DFT results

vacancy of S beside a vacancy of S in the same plane in free-standing monolayer MoSSe (Janus 2H) by DFT-HSE06 (remark: the same atoms are lower as another defect; not checked against measurements) => complex binding energy for neutral pair from neutral constituents (positive = bound) 0.04 eV
orthorhombic Si2Ti (Fddd, No. 70), Ge diffusion via vacancies, Si sublattice, paired with V_Si, lattice parameters a < b < c, rich limits at the elemental references or the onset of spontaneous vacancy formation, other compounds not considered by PBEsol on r2SCAN geometries (remark: the same calculation in r2SCAN missed its lab check; diffusion in real samples may be far faster) => activation energy of diffusion with equilibrium vacancies, Ti-rich 2.43 eV, activation energy of diffusion with equilibrium vacancies, Si-rich 3.43 eV
nitrided SiO2 on Si0.75Ge0.25(110) strained to Si, N atom (bonded to 1 H at 1.01 Å and 2 Si at 1.69 to 1.71 Å; 0.3 Å into the amorphous SiO2 from the interface) in a stack by HSE06 ΔSCF (remark: atoms' shifts narrowly missed their lab check; one small model of the interface) => N 1s core-level binding energy with respect to the valence band maximum of Si0.75Ge0.25, calibrated against one experimental line 397.08 eV
SiH2Br2-adsorbed α-cristobalite SiO2 (101) surface, 4.9 single silanol groups/nm², molecular adsorbate, areal density 0.61 nm⁻² by r2SCAN+rVV10 => minimum H-bond length, surface O-H···Br (H···acceptor distance) 2.52 Å, largest change in Br-Si bond length on adsorption 0.021 Å, largest change in Si-H bond length on adsorption -0.003 Å
adsorbate-free Ru(0001), band of the rock of CH3 bonded to C (mixed with the C-C stretch of CH3 bonded to C; the lower in wavenumber of 2 such; one mode per cell) at the reacting site after the step EtSH → SEt* + H* (EtSH dissociates at a bond to H), 1.0 nm² supercell by rev-vdW-DF2 (remark: not checked against measurements; the product may have lower forms) => IR intensity per cell with the field normal to the surface 4.9 km/mol
third transition state in the aqueous oxidation of the Si-Ge bond of Si(SiH3)2(OH)-GeH3 (a cluster model of SiGe) by H2O2, 3 further explicit waters, etchant at 1 mol/L, multistep oxidation; at this point: Ge-O forms, Si-Ge breaks, O-O breaks and 2 H transfers by B3LYP-D4/C-PCM => Si-Ge bond distance (bond to the leaving group) 2.545 Å, unsigned wavenumber of the imaginary mode 280 cm^-1
isolated neutral Ne–Y atom pair, lowest electronic state found, relative to the separated-atom limit by scalar-relativistic CCSD(T) (remark: not checked against measurements) => pair potential V(r) at r = 0.7 Å 273.7 eV, pair potential V(r) at r = 0.8 Å 164.3 eV, pair potential V(r) at r = 1.1 Å 46.09 eV, pair potential V(r) at r = 1.2 Å 31.35 eV, pair potential V(r) at r = 1.3 Å 21.18 eV, pair potential V(r) at r = 1.4 Å 14.15 eV
amorphous InGaZnO4 (cooled at 3 K/ps), O atom (neighbours Zn at 2.14 Å (which has 4 O), In at 2.28 Å (6 O), In at 2.30 Å (6 O), In at 2.33 Å (6 O), In at 2.42 Å (6 O)), defect-free, quenched sample 4, 1 eV broadening, energy scale calibrated to ZnO's measured peak by LAK with a full core hole on r2SCAN geometries (remark: not checked against measurements; a learned potential made the glass) => absorption cross-section at the only O K-edge peak 1.45 Mb
Si(111) with a full layer of H, one on each top Si atom, etch step (*Si)SiF3 + H2O2(g) → *Si(OH) + SiF3(OH)(g) (H2O2 breaking the last Si-Si back bond; once the site has reacted with 2 HF), surface unit cell of 1.15 nm² by transition-state theory on HSE06-D3(BJ)//r2SCAN+rVV10 (remark: r2SCAN+rVV10 missed its lab check on barriers; a lower path may exist) => log10 of the reaction rate per free site (s⁻¹) from the gas at 1 Torr and 25 °C -13.4, log10 of the reaction rate per free site (s⁻¹) from the gas at 1 Torr and 250 °C -6.8, log10 of the reaction rate per free site (s⁻¹) from the gas at 1 Torr and 600 °C -3.1, common logarithm of the elementary-step rate constant in s⁻¹ at 25 °C, referenced to the adsorbed state -6.5, common logarithm of the elementary-step rate constant in s⁻¹ at 250 °C, referenced to the adsorbed state 1.3
Wulff-shaped particle of brookite (Pbca) TiO2, with water at a chemical potential of -1.5 eV from a free molecule's energy at 0 K, from bulk and surface energies alone by one-shot HSE06 on r2SCAN+rVV10 orbitals and geometries (remark: the same calculation in r2SCAN+rVV10 missed its lab check; probably wrong, as the bulk phases come out in the wrong order) => equivalent sphere diameter above which it is more stable than the rutile (P42/mnm) phase (at that phase's density) 3.7 nm
slab model of the tetragonal ZrO2 (001) surface (P42/nmc, free-standing, 6 cation layers), +1.5% biaxially strained bare slab, indexed to a 3.6 × 3.6 × 5.2 Å cell by PBEsol on r2SCAN+rVV10 geometries (remark: not checked against measurements) => energy of the equally strained parent crystal relative to the unstrained bulk monoclinic (P21/c) phase 113.8 meV per cation
gas-phase ligand exchange between SnCl4 and Si2H6 to form SnHCl3 and SiH3SiH2Cl by PW6B95-D3(BJ)//ωB97X-D3(BJ) (remark: not checked against measurements) => reaction enthalpy ΔH_r (298 K) -15.9 kJ/mol
gas-phase dissociation Zr(OtBu)⁻ → Zr + OtBu⁻ by ωB97M-V//ωB97X-D3(BJ) (remark: not checked against measurements; an atom's spin-orbit lowering may be too small) => energy of dissociation at 0 K 3.44 eV
heavily molybdenum-doped In2O3 (Ia-3) with 6.25% indium-site substitution (1.9×10²¹ cm⁻³), periodic array of neutral dopants, site beside 6 O, at the undoped r2SCAN lattice, a competing form, moved to the site beside 6 O, site symmetry 2 by DFT-r2SCAN (remark: not checked against measurements) => energy relative to the preferred form with site symmetry -3 0.22 eV, mean radius R_1 of the first coordination shell of Mo 2.069 Å, min. NN distance of Mo 2.013 Å, longest first-neighbour distance around the molybdenum atom 2.175 Å, Mo off-centering distance 0.04 Å, net magnetic moment per dopant 2.04 μB
amorphous In-Ga-Zn oxide (In:Ga:Zn = 1:4:1), O atom (neighbours Ga at 1.85 Å (which has 4 O), Ga at 1.87 Å (4 O), Zn at 1.97 Å (5 O); 2.51 Å from the defect) at interstitial H (charge -1; as H on metal; nearest metals Ga at 1.6 Å, Zn at 2.5 Å, Ga at 2.7 Å, In at 2.9 Å and In at 3.3 Å) by r2SCAN ΔSCF (remark: not checked against measurements; a learned potential made the glass; usually not the lowest form at this charge; without the cell's charged background, about 0.2 eV higher per unit of positive charge) => O 1s core-level binding energy shift relative to the O average in the defect-free film 0.29 eV
bixbyite In2O3 (Ia-3), Co on In's site, S6-symmetric In site, neutral, 1e20 defects/cm³ by HSE06 (partly with r2SCAN force constants) + T-matrix and Boltzmann transport (remark: the same calculation in r2SCAN missed its lab check) => average rate of phonon scattering by defects at 0.5 THz 0.011 ns⁻¹, average rate of phonon scattering by defects at 1 THz 0.16 ns⁻¹, average rate of phonon scattering by defects at 1.5 THz 0.73 ns⁻¹, average rate of phonon scattering by defects at 2 THz 2.4 ns⁻¹, average rate of phonon scattering by defects at 3 THz 24 ns⁻¹, average rate of phonon scattering by defects at 4 THz 33 ns⁻¹
O_i in a-Ga2O3, at a site where it rests at charge 0 as a peroxide ion, with O bonded to Ga at 1.93 Å, Ga at 1.95 Å, and O bonded to Ga at 1.93 Å by DD-PBE0 (remark: a learned potential made the glass; not checked against measurements, and a related check on crystals missed; a single hole may be bound too weakly; one site in one model) => transition level ε(0/−1) measured down from the CBM 1.56 eV, transition level ε(−1/−2) measured down from the CBM 1.96 eV, transition level ε(0/−1) measured from the VBM 3.40 eV, transition level ε(−1/−2) measured from the VBM 3.00 eV
Ga-doped wurtzite AlN with Ga on 33.3% of cation sites, stress-free, Al32Ga16N48 SQS supercell, one configuration by DFT-HSE06 (remark: the same calculation in r2SCAN+rVV10 missed its lab check) => ε_xx^∞ (x ⊥ c) 4.43, high-frequency relative permittivity ε_∞ along c 4.59
individual Ir ad-atom on Ir(111) whose topmost layer has one in four atoms replaced by Ti by transition-state theory on RPBE with r2SCAN+rVV10's prefactor (remark: not checked against measurements; the added element's arrangement is assumed) => jump rate per path along the easiest diffusion direction at 25 °C 240000 s⁻¹, jump rate per path along the easiest diffusion direction at 100 °C 5.9e+06 s⁻¹, jump rate per path along the easiest diffusion direction at 250 °C 2.3e+08 s⁻¹, jump rate per path along the easiest diffusion direction at 400 °C 1.7e+09 s⁻¹
dissociation of adsorbed CH2OH into adsorbed CHOH and H on the Al/Ni-terminated NiAl(110) surface by harmonic transition-state theory on optB88-vdW//rev-vdW-DF2 (remark: the same calculation in rev-vdW-DF2 missed its lab check on barriers) => base-10 logarithm of the forward reaction rate constant in s⁻¹ at 200 °C 5.2, base-10 logarithm of the forward reaction rate constant in s⁻¹ at 300 °C 6.5, base-10 logarithm of the forward reaction rate constant in s⁻¹ at 400 °C 7.5, log10 of the reverse rate constant in s⁻¹ at 300 °C, per site at unit coverages 8.8
gaseous SnHI3, name: hydridotriiodotin by ωB97M-V//ωB97X-D3(BJ) => energy change of the cation on relaxation from the neutral geometry -0.64 eV, E(anion, optimized) − E(anion, neutral geometry) -1.15 eV
4H-CSi, interstitial Ta, overall spin moment 1 μB when the defect charge is +4, 0 μB when it is +3 by HISS (remark: the same atoms are lower as another defect; an unsure charge correction; such values missed their lab check) => PL band width W(0 K) for electron capture by the +4 state 0.34 eV
B and Y co-doped wurtzite AlN (4.17% and 4.17% of cation sites, respectively), stress-free, Al44B2Y2N48 SQS supercell, one configuration by DFT (LDA) => longitudinal wave velocity along the c axis at constant electric displacement 10.53 km/s
orthorhombic N2OSi2 (Cmc2_1, No. 36), vacant O site next to a C dopant on a N site, charge -1, atom: C with 3 Si at 1.75 to 1.76 Å, part of the defect by DFT-r2SCAN => ground-state Bader charge of C -2.73 e